First-principles data

We ran r2SCAN meta-GGA on Ac$_{3}$Si (space group No. 194) and found that its lattice constant a is 7.593 Å, its lattice constant c is 5.521 Å, its density is 8.543 g/cm³ and its mean distance to the nearest neighbour is 3.405 Å. When Cl$_{6}$CuK$_{3}$Na (space group No. 166) is calculated with HSE06 hybrid DFT, the largest spin moment on one atom is 0.519 μB. We ran MACE-MPA-0 (machine-learned potential) on MgO$_{3}$Zn$_{2}$ (space group No. 8) and found that its volume is 12 Å³ per atom. We ran PET-MAD-S 1.6 (machine-learned potential) on AlGaInP$_{3}$ (space group No. 156) and found that its volume is 22 Å³ per atom.